Crystal & Symmetry & Case & Method & Remark & Result \\
\hline
In3Ga2As4Sb & R3m & -1% biaxial strain in the (0001) plane & r²SCAN & - & ΔE vs. the undeformed cell 2.106 meV atom⁻¹; mean biaxial stress (tension positive) -1.245 GPa \\
ZnMgSe2 & R-3m & biaxial ε∥ = -1%, (0001) plane & AM05 & - & ΔE vs. the undeformed cell 2.161 meV atom⁻¹; mean biaxial stress (tension positive) -1.510 GPa \\
Al5InAs6 & C222 & - & PBEsol & doubtful & electron effective mass m* 0.32 mₑ \\
Cd5Cu & P4/mmm & on the lattice of Au5Cu & MS-PBEl & - & density of states N(E) averaged over approximately EF ± 0.2 eV 0.293 states/eV per atom \\
PbBaSr2Te4 & P2/m & - & PBEsol & - & polycrystalline shear wave velocity 1.863 km s⁻¹; Debye characteristic temperature from elastic data 185.2 K \\
Zn5MgSSe5 & Cm & - & evGW@r²SCAN & - & calculated direct gap Eg,dir 2.742 eV \\
HgZnCd4Se6 & Cm & - & PET-OMAD-S (machine-learned potential) & - & G_VRH 16.16 GPa; VRH Young's modulus 43.96 GPa; highest zone-center phonon frequency of the computed cell 205.2 cm^-1; mixing enthalpy with respect to P3m1 Cd2HgSe3 and P3m1 Cd2ZnSe3 -1.370 meV atom⁻¹; isotropic Poisson ratio (VRH) 0.360; vL (polycrystal) 3.493 km s⁻¹ \\
Ga2Ir2Gd & I4/mmm & uniaxially strained by +2% along [001], zero transverse strain & r²SCAN & - & net spin moment 1.4 μB per atom \\
Ga2AlInO6 & Cm & - & SevenNet-0 (machine-learned potential) & - & polycrystalline shear wave velocity 3.238 km s⁻¹; Debye characteristic temperature from elastic data 479.0 K \\
IrMn & Pmma & - & PBEsol & - & cell parameter a 4.150 Å; unit-cell parameter b 2.657 Å; cell parameter along the c axis 4.509 Å; crystal density 16.51 g/cm^3; mean nearest-neighbor separation 2.555 Å \\
Ag3VSSe3 & R3m & - & r²SCAN & - & cell volume per atom 29 Å³ per atom \\
CuNiBa & P-6m2 & - & r²SCAN & - & crystal density 6.245 g/cm^3; mean nearest-neighbor separation 2.716 Å; cell parameter a 4.182 Å; cell parameter along the c axis 4.557 Å; mean bond length between the Cu site and its 3 nearest neighbours 2.414 Å \\
GaMg2SbN4 & Pmn21 & - & PBEsol & - & electron effective mass m* 0.17 mₑ \\
SnMnBa & P4/nmm & - & r²SCAN+rVV10 & - & net spin moment 0.0 μB per atom \\
AlCsSe3 & Cc & - & HSE06 & - & unit-cell parameter b 13.33 Å; cell parameter along the c axis 6.816 Å; crystal density 3.771 g/cm^3; mean nearest-neighbor separation 2.642 Å; conventional-cell β 113.3 deg; minimum first-shell distance around Cs 3.716 Å \\
Al2CuNiPt2Ti2 & P-4m2 & uniaxially strained by -2% along [001] & HSE06 & - & calculated electronic band gap 0.0 eV \\